[transition-state theory on HSE06-D3(BJ)//r2SCAN+rVV10] Si(111), with one H on each top Si atom, etch step (*Si)3Si(OCH3) + HCl(g) → (*Si)2SiCl(OCH3) + *SiH (HCl breaking the Si-Si back bond), 1.15 nm² cell (remark: r2SCAN+rVV10 missed its lab check on barriers): log10 of the rate of passage through the TS in s⁻¹ per free site from the gas-phase reactant at 1 Torr and 25 °C = -23.3, log10 of the rate of passage through the TS in s⁻¹ per free site from the gas-phase reactant at 1 Torr and 250 °C = -12.1, log10 of the rate of passage through the TS in s⁻¹ per free site from the gas-phase reactant at 1 Torr and 600 °C = -6.0, log10(k/s⁻¹) for barrier crossing from the adsorbed state at 25 °C = -19.2, log10(k/s⁻¹) for barrier crossing from the adsorbed state at 250 °C = -5.6, log10(k/s⁻¹) for barrier crossing from the adsorbed state at 600 °C = 1.6
[rev-vdW-DF2] amorphous SiO2 with 4.1 OH per nm², band of the O-H stretch of hydrogen-bonded OH bonded to Si (the higher in wavenumber of 2 such; one mode per cell) at the reacting site after the step O-H* + O-Ru(C5H5)* → (O)2Ru* + CpH (earlier: RuCp2 binds at O-H and loses Cp as CpH), 1.5 nm² cell (remark: not checked against measurements; one small patch, and a learned potential made the glass; the product may have lower forms): infrared intensity per cell for polarization perpendicular to the surface = 2.0 km/mol
[transition-state theory on ωB97M-V//r2SCAN+rVV10] sixfold-coordinated site on ScF3(100), ligand transfer F* + AlCl(CH3)2 → CH3* + AlFCl(CH3), which hands CH3 to a top Sc atom (originally bonded to 6 F), A = 1.62 nm² per surface cell (remark: r2SCAN+rVV10 missed its lab check on barriers; a higher saddle may lie on the way; the products lie above the transition state): log10 k_forward (s⁻¹) from the initial state, 150 °C = 4.9, log10 k_forward (s⁻¹) from the initial state, 250 °C = 6.4, log10 k_forward (s⁻¹) from the initial state, 350 °C = 7.4
[DFT-PBEsol] Rh_6 cluster on the clean m-ZrO2(-111) surface, most stable structure located, not reacted with the substrate (remark: the same calculation in r2SCAN+rVV10 missed its lab check): energy per metal atom referenced to the bulk phase of the metal = 1.96 eV, mean adsorption energy per atom relative to free atoms (positive = exothermic) = 4.71 eV, energy required to break up into separate 4- and 2-atom clusters on the surface = 2.04 eV, energy required to break up into separate 3- and 3-atom clusters on the surface = 3.37 eV
[LAK on r2SCAN geometries] amorphous oxide of In and Ga in the atomic ratio 1:1, Ga atom (bonded to 5 O; to 4 O without the defect; 3.61 Å from the defect) at interstitial H (charge -1; as H on metal; nearest metals Ga at 1.5 Å, Ga at 1.7 Å, Ga at 2.9 Å, In at 3.0 Å and In at 3.3 Å) (remark: such values missed their lab check; a learned potential made the glass; usually not the lowest form at this charge; the sign means little, as η is near 1): quadrupole interaction constant C_Q of the ⁷¹Ga nucleus = -14.4 MHz
[HSE06 ΔSCF] (100)-oriented orthorhombic Hf0.5Zr0.5O2 on amorphous SiO2, Hf atom (bonded to 6 O at 2.02 to 2.34 Å; 2.1 Å from the defect's centre; 6.3 Å into the orthorhombic Hf0.5Zr0.5O2 from the interface) at an O vacancy (charge -2; 5.9 Å into the orthorhombic Hf0.5Zr0.5O2 from the interface) in a stack (remark: atoms' shifts narrowly missed their lab check; one small model of the interface; the alloy is an ordered stand-in; the frozen core made Hf's shifts 21% too large in test molecules): Hf 4f core-level binding energy shift, referenced to the mean line inside orthorhombic Hf0.5Zr0.5O2 without the defect = -1.12 eV
[DFT-HSE06] zinc-blende GaP in F-43m, Sn on P's site, net spin 1 μB at charge 0 and 0 μB at charge -1 (remark: such barriers missed their lab check, and real ones can be far lower): Eb (Marcus), electron capture, q = 0 = 2.29 eV, Marcus barrier height for hole trapping at the defect with charge -1 = 0.11 eV
[RPBE//rev-vdW-DF2] surface reaction CH3OH(ads) → CH3O(ads) + H(ads) on Cp-covered Ru(0001) (1.9 Cp nm⁻²), lateral cell area: 1.59 nm² (remark: any barrier to entering the layer is left out): saddle-point energy with respect to the gaseous reactant = 0.75 eV
[DFT-HSE06] h-boron nitride, hydrogen–boron defect pair (H_i–B_N), at the measured lattice, charge 0, spin 1/2, about Cs symmetry, nucleus: N with 3 B at 1.43 to 1.46 Å, 2.66 Å from the atom with the most spin, mean of 2 alike: ¹⁴N principal hyperfine coupling constant (smallest in magnitude) = 1.01 MHz, ¹⁴N HFC principal value Aii (second largest in magnitude) = 1.45 MHz, largest-magnitude principal value of the ¹⁴N hyperfine tensor = 6.23 MHz, part of the ¹⁴N hyperfine constant a_iso due to core-electron spin polarization = -1.06 MHz
[HISS] wurtzite gallium nitride, vacancy–magnesium defect pair (V_N–Mg_Ga), net magnetization 0 μB (q = +2), 1 μB (q = +1) (remark: one charge is never the lowest (negative U); such values missed their lab check): energy released on relaxing charge state +2 from the equilibrium geometry of charge state +1 to its own = 0.96 eV, Huang–Rhys factor on the q = +2 potential energy surface, starting from the q = +1 structure = 38, effective phonon frequency ħΩ for charge state +2 in the +2/+1 configuration coordinate diagram = 22 meV, energy released on relaxing charge state +1 from the equilibrium geometry of charge state +2 to its own = 1.04 eV, Huang–Rhys factor on the q = +1 potential energy surface, starting from the q = +2 structure = 38, effective phonon frequency ħΩ for charge state +1 in the +2/+1 configuration coordinate diagram = 24 meV
[DFT-HSE06] SiO2 on the polar planes of GaN, O atom (bonded to 1 Si at 1.59 Å and 1 Ga at 1.78 Å with an angle of 123°; 2.8 Å from the defect's centre; 1.5 Å into the amorphous SiO2 from the interface at the N face (000-1) of GaN) at an N dangling bond (backed by three Ga) with S in place of the N (charge 0; 0.4 Å into the GaN from the interface at the N face (000-1) of GaN) in a stack (remark: one small model of the interface): ground-state IAO charge of O = -0.87 e
[r2SCAN on HSE06 geometries] α-alumina in R-3c, no. 167, cobalt interstitial, charge 0, spin 1/2, about C1 symmetry, nucleus: Al with 5 O at 1.81 to 2.22 Å and 1 Co at 2.07 Å, 2.07 Å from the atom with the most spin (remark: this charge is never the stable one): ²⁷Al CQ = -18.6 MHz, N↑ − N↓ in the atom's Voronoi cell = -0.082 electrons
[DFT-r2SCAN] Mo-site Si at the commensurate tetragonal MoSi2(110)/TiN(111) heterointerface, Ti-terminated on the TiN side, 4:9 surface-cell coincidence at 0.1° rotation, TiN strained by 0.9% and 0.6%, one antisite atom per 0.71 nm² (remark: not checked against measurements; an idealized interface, with no sites tried inside the TiN; the conductor would break within itself first): free-surface segregation energy from a substitutional site in bulk MoSi2 (negative if bound) (antisite atom on the TiN fracture surface) = -4.38 eV
[rev-vdW-DF2//r2SCAN+rVV10] clean (-111) facet of m-HfO2, etch step F2(g) → F (on 1 Hf) + F (on 2 Hf), with the surface's O-Hf and O-O formed, and Hf-O parted (F2 breaking its F-F bond), A = 1.31 nm² per surface cell (remark: not checked against measurements; other bonds change too): reaction energy referenced to the separated reactants = -3.18 eV
[r2SCAN+rVV10] O-covered (15.3 per nm²) rearranged C54-TiSi2(001), starting from the bare surface, A = 1.57 nm² per surface cell (remark: a rebuilt layer, which a real surface needn't reach; from a provisional projection): mean ICOHP(O–Ti) for added O with 1 Si and 1 Ti neighbours = -5.34 eV, average O–Ti bond order (ICOBI) for added O coordinated to 1 Si and 1 Ti = 0.85, mean oxygen–silicon ICOHP for newly added oxygen bonded to 1 silicon and 1 titanium = -9.84 eV, mean O–Si BO from ICOBI for added O bound to 1 Si and 1 Ti = 0.84
[RPBE//r2SCAN+rVV10] Ti(0001) bearing 0.8 terrace Br per nm², etch step *TiBr + *Br → TiBr2(g) (the Ti is an adatom, and takes Br from the terrace), A = 1.19 nm² per surface cell (remark: not checked against measurements; its electronic state is in doubt; r2SCAN+rVV10's magnetism here may be an artefact): E_rxn to the adsorbed product (lowest-energy configuration found) = -0.05 eV
[PBEsol on HSE06 geometries] hexagonal La2O3 in P-3m1, Ti on La's site, charge 0, spin 1/2, about Cs symmetry, nucleus: O with 1 Ti at 1.98 Å and 3 La at 2.36 to 2.37 Å, 1.98 Å from the atom with the most spin: isotropic hyperfine parameter a for ¹⁷O = 1.50 MHz, ¹⁷O dipolar hyperfine coupling T (A∥ = a_iso + 2T) = -6.89 MHz, N↑ − N↓ in the atom's Voronoi cell = 0.046 electrons
[DFT-HSE06] oxygen vacancy near the a-HfO2/a-Al2O3 interface, d_int = 5.0 Å (in a-Al2O3, from interface #1) (remark: one site in one model; shallow levels aren't counted; includes a wider rearrangement of the stack; a lower state of another sort isn't counted; a lower structure may be missing): equilibrium trap charge state with EF at Ev of a-HfO2 = 2 e, stable charge state at the CBM of amorphous HfO2 = 0.00 e
[DFT-HSE06] 4H-silicon carbide in P63mc, no. 186, substitutional vanadium on the silicon site next to substitutional beryllium on the silicon site, most stable configuration of each charge state (remark: not checked against measurements): relaxation volume in charge state -1 with the Fermi level at the valence band maximum = 0.8 Å3, relaxation volume at charge -1, Fermi level at the bottom of the conduction band = 0.4 Å3, ∂E^f/∂ε_biax, (001) plane, tensile ε > 0, q = -1, EF = VBM = -35 meV/%, lowest slope of formation energy vs. tensile strain among defect orientations, uniaxial stress along [100], charge -1, Fermi level at the valence band maximum = -33 meV/%, max. dE_f/dε over orientations (uniaxial stress ∥ [100], tensile ε > 0, q = -1, EF = E_VBM) = -4 meV/%
[DFT-r2SCAN] amorphous In-Ga-Zn oxide (In:Ga:Zn = 1:3:2), O atom (bonded to 3 Ga; 3.51 Å from the defect) at an O vacancy (charge +2; the missing O was bonded to 1 In, 2 Ga and 1 Zn; nearest metals In at 2.0 Å, Ga at 2.3 Å, Zn at 2.4 Å, Ga at 2.4 Å and In at 2.7 Å) (remark: not checked against measurements; a learned potential made the glass; includes a lasting rearrangement of the glass; without the cell's charged background, about 0.2 eV higher per unit of positive charge; with the core hole its sign may differ): initial-state O 1s core-level binding energy shift relative to the O average in the defect-free film = 0.26 eV, initial-state O 1s core-level binding energy shift relative to the same atom in the defect-free structure = 0.61 eV
[transition-state theory on rev-vdW-DF2//r2SCAN+rVV10] AlN(10-10) with NH2 on every surface Al and H on every surface N, one per atom, reaction N-H* + N-Ga(NH2)2* → (N)2Ga(NH2)* + NH3 (condensation; following N-H* + GaMe3 → N-GaMe2* + CH4 and then N-GaMe2* + NH3 → N-GaMe(NH2)* + CH4 and then N-GaMe(NH2)* + NH3 → N-Ga(NH2)2* + CH4; the grafted Ga is bonded to one N and one NH2 of the surface), lateral cell area of 0.93 nm² (remark: not checked against measurements; the products lie above the transition state): log10 k (k in s⁻¹) at 100 °C = 3.3, log10 k (k in s⁻¹) at 200 °C = 5.3, log10 k (k in s⁻¹) at 300 °C = 6.5, log10 k (k in s⁻¹) at 400 °C = 7.4
[DFT-r2SCAN] Ru atom dissolved interstitially in amorphous TaN, relaxation started from the biggest holes in the network, averaged over sites (remark: this method missed its lab check; a learned potential made the glass; some hops end in hardly any well; an estimate, as the glass settled further at some sites; single hops understate the barrier to diffusion): solution energy at the saddle point of the lowest-barrier hop, relative to bulk Ru = 2.45 eV
[r2SCAN on HSE06 geometries] bixbyite yttrium oxide, vacancy–silicon defect pair (V_Y–Si_Y), charge -1, spin 1/2, on the Y site with 6 O at a mean 2.28 Å and the Y site with 6 O at a mean 2.28 Å, about C1 symmetry, nucleus: O with 1 Si at 1.68 Å and 3 Y at 2.53 to 2.87 Å, 2.72 Å from the atom with the most spin (remark: this charge is never the stable one): eQV_zz/h at the ¹⁷O nucleus = -3.75 MHz, N↑ − N↓ in the atom's Voronoi cell = 0.070 electrons
[transition-state theory with Eckart tunneling on r2SCAN-D4//ωB97X-D3(BJ)] protolysis reaction TaBr5(g) + HN(CH3)2(g) → Ta(N(CH3)2)Br4(g) + HBr(g) (remark: the same calculation in ωB97M-V missed its lab check on rates; part of the path wasn't followed, so the barrier may be higher): common logarithm of the high-pressure limiting rate coefficient in cm³ molecule⁻¹ s⁻¹ at 100 °C = -19.4, common logarithm of the high-pressure limiting rate coefficient in cm³ molecule⁻¹ s⁻¹ at 200 °C = -18.6, common logarithm of the high-pressure limiting rate coefficient in cm³ molecule⁻¹ s⁻¹ at 300 °C = -18.0, common logarithm of the high-pressure limiting rate coefficient in cm³ molecule⁻¹ s⁻¹ at 400 °C = -17.6
[binary-encounter-Bethe (BEB) theory on G0W0 levels//ωB97X-D3(BJ)] gaseous CCl2Br, name: bromodichloromethyl radical (remark: not checked against measurements): electron ionization (EI) cross-section peak energy = 68 eV
[harmonic transition-state theory on rev-vdW-DF2] reaction Co(cyclo[C(CHCH3)CHCHCHCH])(EtCp)* → Co(EtCp)* + cyclo[C(CHCH3)CHCHCHCH]* on Co(0001) (remark: this method missed its lab check on barriers; an adsorbate's ring lies on the surface, and has nearly left its metal): log₁₀ of the forward rate constant kf (s⁻¹) at 200 °C = 1.9, log₁₀ of the forward rate constant kf (s⁻¹) at 300 °C = 3.8, log₁₀ of the forward rate constant kf (s⁻¹) at 400 °C = 5.2
[detailed balance with unit sticking on optB88-vdW//rev-vdW-DF2] CH3CH2CHCH2 adsorbed on the Rh(100) surface (remark: the same calculation in rev-vdW-DF2 missed its lab check on binding energies): log10 of the rate constant for desorption in s⁻¹ at 200 °C = 1.2, log10 of the rate constant for desorption in s⁻¹ at 300 °C = 4.0, log10 of the rate constant for desorption in s⁻¹ at 400 °C = 5.9
[TASK] extra oxygen atom in an interstitial position near the SiO2/SiC(11-20) boundary (4H polytype), 1.4 Å into the 4H-SiC from interface 1, bonded to 2 Si at charge +2, bonded to 3 Si at charge -2 (remark: one site in one model; includes a wider rearrangement of the stack; its rebonding leaves an atom further out short of a bond; the defect moves or rebonds away from this site; the same calculation in HSE06 missed its lab check): disproportionation energy U_eff for 2 D^q → D^(q+1) + D^(q−1), q = +1 = 0.99 eV, disproportionation energy U_eff for 2 D^q → D^(q+1) + D^(q−1), q = 0 = 2.93 eV
[HSE06 on r2SCAN geometries] amorphous InGaZnO4 of low density (4.75 g/cm³), O atom (bonded to 2 In and 1 Ga; 3.50 Å from the defect) at an O vacancy with one H 4.3 Å away (charge +1; as H on metal; the missing O was bonded to 2 In and 1 Ga; the metals nearest to the vacant site are Ga at 1.9 Å, In at 2.4 Å, In at 2.9 Å, Zn at 3.3 Å and Zn at 4.0 Å) (remark: such values missed their lab check; a learned potential made the glass): NQCC C_Q for ¹⁷O = 5.31 MHz
[LAK + Landauer transport] Mg substituting for Al at the Σ3 (111)[1-10] symmetric tilt grain boundary in CsCl-type NiAl, 3.52 solute atoms per nm² (remark: the same calculation in r2SCAN missed its lab check on pure metals' clean boundaries; may not be converged): ΔRA relative to the clean boundary = 0.293 fΩ m², RA = 1.01 fΩ m², mean reflection coefficient for electrons = 52.2 %, area-normalised Landauer conductance, G/A = 0.5159 ×10¹⁵ S/m²
[r2SCAN+rVV10] ferroelectric Pca21-phase Hf0.5Zr0.5O2 with uncompensated V_O (1.56% of O sites), 0% biaxially strained (001) film, disorder represented by a single Hf16Zr16O63 SQS, concerted polarization flip along the tetragonal pathway (remark: this method missed its lab check; real films switch at far lower fields): intrinsic Ec from the steepest slope of the path (forward) = 14.4 MV/cm, Ec,int from the path's maximum slope, backward direction = 14.0 MV/cm
[r2SCAN+rVV10] ClF3 on an isolated monolayer of WSe2, adsorbed without dissociation, 0.66/nm²: surface distortion energy = 0.01 eV, adsorbate deformation energy = 0.07 eV, interaction energy of the strained adsorbate and surface in the distortion/interaction analysis = -0.52 eV, nonlocal dispersion contribution to the adsorption energy = -0.20 eV, ΔZPVE upon adsorption = 0.00 eV, highest adsorbate harmonic frequency = 625 1/cm